We ran DFT-r2SCAN on recoil-free γ-ray resonance absorption by iridium-193 in IrB (Cmcm, orthorhombic) and found that its quadrupole splitting (Ir) is 6.38 mm/s, its field gradient Vzz (Ir) is 41.3 ×10²¹ V/m² and its field gradient's asymmetry (Ir) is 0.06.

When Ca2CuRuO6 (P21/c, monoclinic) is calculated with DFT-r2SCAN, the Curie temperature is 272 K, the mean field temperature is 343 K, the Curie Weiss temperature is -207 K, the magnon bandwidth is 157 meV, the spin wave stiffness is 1240 meV Å² and the exchange stiffness is 4.5 pJ/m.

We ran r2SCAN+SOC on BaPdAs2 (Cmcm, orthorhombic) (remark: The undoped crystal's own electrons and holes change the coefficient by 10 μV/K or more up to 10²¹ per cm³ at 300 K, up to 10²¹ at 600 K and up to 10²¹ at 900 K, and the second set's often at heavier doping and lower temperature too. Those values, of which some even have their sign reversed, hang on the overlap, and on giving electrons and holes the same relaxation time. r2SCAN can close a real gap) and found that its undoped Seebeck coefficient (b, 300 K) is -7 μV/K.

When Y3WB7 (Cmcm, orthorhombic) is calculated with r2SCAN+SOC (remark: The undoped crystal's own electrons and holes change the coefficient by 10 μV/K or more up to 10²¹ per cm³ at 300 K, up to 10²¹ at 600 K and up to 10²¹ at 900 K, and the second set's often at heavier doping and lower temperature too. Those values, of which some even have their sign reversed, hang on the overlap, and on giving electrons and holes the same relaxation time. r2SCAN can close a real gap. HSE06 gives these bands no gap), the undoped Seebeck coefficient with scattering by density of states (300 K) is 6 μV/K, the undoped Seebeck coefficient with scattering by density of states (600 K) is 3 μV/K and the undoped Seebeck coefficient with scattering by density of states (900 K) is -3 μV/K.